Cr5P4I4 (P3m1)
functional: r2SCAN meta-GGA
DOS within ~0.4 eV of EF: 0.257 states/eV per atom
spin polarisation in the vicinity of the Fermi level: 60.46 %
maximum site-projected spin moment: 2.756 μB

LaYO3 (R32)
functional: WC
remark: doubtful: it includes the strain energy of another functional's geometry
formation energy: -3.6 eV atom⁻¹

hexagonal TaSi2, (0001) face, 11.0 Å film
functional: r2SCAN meta-GGA
remark: doubtful: it includes the strain energy of another functional's geometry
surface energy per unit area: 2.5 J m-2

Cu3Al5 (Pmm2)
functional: PW91
DOS within ~0.4 eV of EF: 0.330 states/eV per atom

delafossite PdCoO2 (R-3m), substitutional Al on the Co site, 1 in 7
functional: DFT (PBE)
substitutional energy: -4.6 eV

MoVSSe3 (P3m1)
functional: PBE+D3(BJ)
DOS within ~0.4 eV of EF: 0.335 states/eV per atom
spin polarisation in the vicinity of the Fermi level: -26.24 %
maximum site-projected spin moment: 0.757 μB

LaCoO3 (R-3c), (11-20) face, 8.1 Å film
functional: PET-MAD-S 1.6 (machine-learned potential)
surface energy per unit area: 1.5 J m-2

cubic CoSe2 (Pa-3), Cl substituting for Se, 12.5% Cl
functional: DFT (PBE)
lattice parameter a: 5.850 Å
average distance from the impurity site to the 4 nearest atoms: 2.527 Å
atomic volume change ΔΩ/Ω0: 0.138 %